normal spinel magnesium gallate, neutral Mg-site vacancy (VMg), supercell size: 28 atoms, reference: pure elements by PBE → formation energy 8.58 eV
α-tin monoxide, neutral O-site vacancy (VO), supercell size: 32 atoms, chemical potential limit: O-rich by rev-vdW-DF2 → formation energy 4.10 eV
ordered Zr0.5Ti0.5PtSn in R3m, #160, neutral Sn-site vacancy (VSn) (4-fold site), supercell size: 24 atoms, reference: pure elements by MACE-MPA-0 (machine-learned potential) → formation energy 3.57 eV
ordered Sn0.125Si0.875C in Cm, #8, neutral C-site vacancy (VC) (site 5 of 8), supercell size: 32 atoms, reference: pure elements by r2SCAN → formation energy 4.84 eV
TaVN in P4/nmm, neutral Ta vacancy, 24-atom cell, from the pure elements by r2SCAN → formation energy 2.87 eV
TiSnTaS6 in P3m1, neutral S vacancy (site 3 of 6), 36-atom cell, from the pure elements by SevenNet-0 (machine-learned potential) (remark: doubtful: it includes the strain energy of another functional's geometry) → formation energy 2.29 eV
AlIn3N4 in P-43m, neutral N vacancy, 32-atom cell, from the pure elements by r2SCAN+rVV10 → formation energy 2.43 eV
normal spinel cobalt gallate, neutral Li interstitial defect (Li_{i}), supercell size: 28 atoms, reference: pure elements by r2SCAN (remark: doubtful: it includes the strain energy of another functional's geometry) → formation energy 0.57 eV
Li8CeO6 in R-3, #148, neutral Li-site vacancy (VLi) (3-fold site), supercell size: 30 atoms, reference: pure elements by r2SCAN (remark: doubtful: it includes the strain energy of another functional's geometry) → formation energy 4.30 eV
YSc2AlN4 in R3m, #160, neutral Y-site vacancy (VY), supercell size: 32 atoms, reference: pure elements by LDA → formation energy 8.16 eV
SnSi5C6 in P3m1, #156, neutral C-site vacancy (VC) (site 1 of 6), supercell size: 48 atoms, reference: pure elements by PBEsol → formation energy 2.92 eV
monoclinic sodium hydroxide in P2_1/m, #11, neutral H self-interstitial (H_{i}), supercell size: 24 atoms, reference: pure elements by r2SCAN (remark: doubtful: it includes the strain energy of another functional's geometry) → formation energy 2.28 eV
ordered W0.5Mo0.5 in Cmme, #67, neutral H interstitial defect (H_{i}), supercell size: 36 atoms, chemical potential limit: Mo-rich by RPBE (remark: doubtful: it includes the strain energy of another functional's geometry) → formation energy 0.85 eV
half-Heusler TiPtGe in F-43m, #216, neutral Ti self-interstitial (Ti_{i}), supercell size: 48 atoms, reference: pure elements by LDA (remark: doubtful: it includes the strain energy of another functional's geometry) → formation energy 0.94 eV
In5AlP4As2 in P3m1, neutral Al-on-In antisite (site 4 of 5), 36-atom cell, from the pure elements by LDA (remark: doubtful: it includes the strain energy of another functional's geometry) → formation energy -0.62 eV
ordered Si0.25Ge0.75 in P-4m2, #115, neutral Si-site vacancy (VSi), supercell size: 32 atoms, chemical potential limit: Si-rich by PBEsol → formation energy 2.69 eV